Simulation summary

| crystal | method | remark | distance to the closest Si atom at the transition state for the easiest surface hop [Å] | z_TS − z_top(clean) for the lowest-barrier hop [Å] | magnitude of the adatom's Hirshfeld spin moment at the transition state of the lowest-barrier hop [Bohr magnetons] |
|---|---|---|---|---|---|
| isolated F atom on bare Si(100) with tilted surface dimers in p(2×2) order | r²SCAN+rVV10 | may depend on the cell and k-mesh | 1.85 | 0.28 | 0.00 |